Calculated properties

| compound | system | theory | remark | result |
|---|---|---|---|---|
| methylated a-SiO2 (SiOCH model) with 2.8 Si-CH3 and 1.4 OH per nm² | reaction [C4H7O2]* + Ru(EtCp)2 → EtCp* + [C4H7O2]Ru(EtCp) (Ru(EtCp)2 = bis(ethylcyclopentadienyl)ruthenium) at a full inhibitor layer of butanoic acid (bound by nPrCOOH + OH* → C4H7O2* + H2O; 0.7 per nm²), supercell area of 1.45 nm² | HSE06-D3(BJ)//r2SCAN+rVV10 | not checked against measurements; a higher saddle may lie on the way; from a constrained structure, not a true saddle; one patch of a glass that a learned potential made; the slab may have a lower form | ΔETS (vs. separated reactants) 2.46 eV; activation energy from the adsorbed state 3.23 eV |
| dissociative (e,2e) ionization of gas-phase Hf(NCO)2 to NCO⁺ and neutral Hf(NCO) | - | PBE0-D3(BJ)//ωB97X-D3(BJ) | not checked against measurements | Eth (thermochemical, 0 K) 17.09 eV |